DFT results

Task: estimate the r2SCAN+rVV10 result for Hf(0001)/YOF(0001) (remark: this method failed a lab check: a work of adhesion's change between two substrates).
Answer: work of separation 0.80 J/m², work of adhesion (at most twice the metal's surface energy) 0.80 J/m² and contact angle 129 degrees

Q: What does HSE06 with spin–orbit coupling give for Al0.1875Ga0.8125As0.9375Sb0.0625/GaAs, (110) orientation, at the in-plane lattice constant of GaAs?
A: The electron barrier from the first layer into the second is -0.119 eV, the hole barrier from the first layer into the second is 0.013 eV, the computed first layer's gap is 1.410 eV and the computed second layer's gap is 1.304 eV.

Q: What does r2SCAN with HSE06 band edges give for Al on β-Ga2O3(001) (remark: this method failed its lab check)?
A: The electron barrier is -0.05 eV and the hole barrier is 4.23 eV.

Q: What does r2SCAN+rVV10 give for Pm-3m LuPd(110) on I41/amd YPO4(110)?
A: The shortest distance across is 2.16 Å and the interface dipole is 0.01 eV.

Q: What does r2SCAN+rVV10 with HSE06 band edges give for monoclinic AlGa3N4(010) [wurtzite (11-20)] on top of rhombohedral BaTiO3(11-20)?
A: The valence offset (film less substrate) is 1.40 eV and the conduction offset (film less substrate) is 1.46 eV.

Task: estimate the r2SCAN+rVV10 result for hexagonal NbN(10-11) on a TiO2(101) [I41/amd] substrate (remark: this method failed a lab check: work of separation).
Answer: work of separation 2.48 J/m²

Task: estimate the r2SCAN with HSE06 band edges result for the Al2O3–crystalline Os3Nb interface (remark: a learned potential made the glass; doubtful).
Answer: hole barrier 3.785 eV

Q: What does r2SCAN+rVV10 give for monolayer PdSe2 contacted by Bi(01-12)?
A: The unrelaxed work of separation is 0.388 J/m², the work function of the contact is 4.068 eV and the change of vacuum level on adding the sheet is 0.374 eV.

Task: estimate the HSE06 result for Bi in place of Si at the interface of C49-TiSi2(021) on Si(110) (1.19×10¹⁴ per cm²) (remark: an idealized interface; the same calculation in r2SCAN failed its lab check).
Answer: shift of the electron barrier (doped less clean) -0.14 eV

Task: estimate the r2SCAN with hybrid band edges result for amorphous Al0.8Hf0.2O1.6 on 4H-SiC (remark: a learned potential made the glass; this method failed a lab check: barrier for electrons).
Answer: electron barrier 1.222 eV

Q: What does r2SCAN+rVV10 give for cubic LaPb3(100) on an orthorhombic NiSi(001) substrate?
A: The work of separation is 2.15 J/m², the shortest distance across is 2.64 Å and the contact potential is -1.24 eV.

Task: estimate the r2SCAN+rVV10 with HSE06 band edges result for hexagonal WN(0001) deposited on rhombohedral CaSnO3(0001) (remark: this method failed a lab check: a barrier's change between two metals on one substrate).
Answer: electron barrier 3.87 eV and hole barrier 0.94 eV